DFT results

Crystal	System	Functional	Remark	Bond dissociation energy at 0 K [eV]
O atom loss from gaseous RhOI$_2$ to form RhI$_2$	-	B2GP-PLYP-D3(BJ)//ωB97X-D3(BJ)	not checked against measurements; a ground state's spin is unsure	4.35
the gas-phase dissociation MoCl4(OiPr) → MoCl4 + OiPr	-	r2SCAN-D4//ωB97X-D3(BJ)	not checked against measurements	2.47
gas-phase dissociation InMeI2 → InMeI + I	-	r2SCAN-D4//ωB97X-D3(BJ)	not checked against measurements	2.77
gas-phase dissociation InMe3(C2H4) → InMe3 + C2H4	-	B2GP-PLYP-D3(BJ)//ωB97X-D3(BJ)	not checked against measurements	0.29
reaction CoCl(CO)$_2$(g) → CoCl(CO)(g) + CO(g)	-	r2SCAN-D4//ωB97X-D3(BJ)	not checked against measurements	1.25
Cl atom loss from gaseous WOCl$_4$(C$_2$H$_4$) to form WOCl$_3$(C$_2$H$_4$)	-	B2GP-PLYP-D3(BJ)//ωB97X-D3(BJ)	not checked against measurements	2.82
gas-phase dissociation MoCl2(PMe3)2 → MoCl(PMe3)2 + Cl	-	B2GP-PLYP-D3(BJ)//ωB97X-D3(BJ)	not checked against measurements; a ground state's spin is unsure	4.53
gas-phase FeO homolysis to Fe and O	-	CCSD(T)//ωB97X-D3(BJ)	not checked against measurements; some of this molecule's thresholds have a large triples correction	4.06
the gas-phase dissociation IrCp(C2H4)2 → Ir(C2H4)2 + Cp	-	ωB97M-V//ωB97X-D3(BJ)	not checked against measurements	3.73
Cl atom loss from gaseous LaCl$_2$I to form LaClI	-	ωB97M-V//ωB97X-D3(BJ)	not checked against measurements	5.39
the gas-phase dissociation (CH2SiH2)2 → C2H7Si2 (SMILES [CH]1[SiH2]C[SiH2]1) + H	parent molecule: 1,3-disilacyclobutane	r2SCAN-D4//ωB97X-D3(BJ)	not checked against measurements	3.99
gas-phase dissociation toluene → C7H7 (SMILES Cc1[c]cccc1) + H	-	ωB97M-V//ωB97X-D3(BJ)	not checked against measurements	4.82
H atom loss from gaseous CoH(CO) to form Co(CO)	-	r2SCAN-D4//ωB97X-D3(BJ)	not checked against measurements	2.97
gas-phase dissociation TiCp(OH)3 → TiCp(OH)2 + OH	-	r2SCAN-D4//ωB97X-D3(BJ)	not checked against measurements	4.17
Nb(SH) → Nb + SH (gas phase)	-	B2GP-PLYP-D3(BJ)//ωB97X-D3(BJ)	not checked against measurements	3.64
the gas-phase dissociation CF3COF → CF3 + FCO	parent molecule: trifluoroacetyl fluoride	ωB97M-V//ωB97X-D3(BJ)	not checked against measurements	3.90
reaction HfCl$_4$(CO)(g) → HfCl$_4$(g) + CO(g)	-	ωB97M-V//ωB97X-D3(BJ)	not checked against measurements	0.23
vapor-phase elimination of atomic H from SiHFI2 to give SiFI2	-	CCSD(T)//ωB97X-D3(BJ)	not checked against measurements	3.75
F atom loss from gaseous GeF$_2$I$_2$ to form GeFI$_2$	-	PBE0-D3(BJ)//ωB97X-D3(BJ)	not checked against measurements	4.76
gas-phase dissociation PhNHMe → C7H8N (SMILES C[N]c1ccccc1) + H	parent molecule: N-methylaniline	B2GP-PLYP-D3(BJ)//ωB97X-D3(BJ)	not checked against measurements; spin-contaminated	3.86
Cl atom loss from gaseous ZrCl$_2$(NH$_2$) to form ZrCl(NH$_2$)	-	ωB97M-V//ωB97X-D3(BJ)	not checked against measurements; a ground state's spin is unsure	5.46
the gas-phase dissociation RhH3 → RhH2 + H	-	CCSD(T)//ωB97X-D3(BJ)	not checked against measurements	2.95
Cl atom loss from gaseous CF$_2$Cl$_2$ to form CF$_2$Cl	-	PBE0-D3(BJ)//ωB97X-D3(BJ)	not checked against measurements	3.36
the gas-phase dissociation RhCl → Rh + Cl	-	r2SCAN-D4//ωB97X-D3(BJ)	not checked against measurements; a ground state's spin is unsure; an atom's spin-orbit lowering may be too small	3.57
gas-phase dissociation Nb(vinyl)Cl4 → Nb(vinyl)Cl3 + Cl	-	B2GP-PLYP-D3(BJ)//ωB97X-D3(BJ)	not checked against measurements	3.22
Br atom loss from gaseous SiHClBr to form SiHCl	-	B2GP-PLYP-D3(BJ)//ωB97X-D3(BJ)	not checked against measurements	2.69
gas-phase dissociation Re(O)Me → ReO + CH3	-	CCSD(T)//ωB97X-D3(BJ)	not checked against measurements; some of this molecule's thresholds have a large triples correction; a ground state's spin is unsure; lacks the spin-orbit correction	3.06
gas-phase dissociation MeN=CH2 → CH2NCH2 + H	parent molecule: N-methylmethanimine	ωB97M-V//ωB97X-D3(BJ)	not checked against measurements	3.72
F atom loss from gaseous MnOF$_2$ to form MnOF	-	B2GP-PLYP-D3(BJ)//ωB97X-D3(BJ)	not checked against measurements; spin-contaminated	3.42
gas-phase dissociation Mg(OH)(OtBu) → Mg(OtBu) + OH	-	r2SCAN-D4//ωB97X-D3(BJ)	not checked against measurements	4.43
reaction CoI(CO)$_2$(g) → CoI(CO)(g) + CO(g)	-	PBE0-D3(BJ)//ωB97X-D3(BJ)	not checked against measurements	1.05
Br atom loss from gaseous TaO$_2$Br to form TaO$_2$	-	B2GP-PLYP-D3(BJ)//ωB97X-D3(BJ)	not checked against measurements	3.97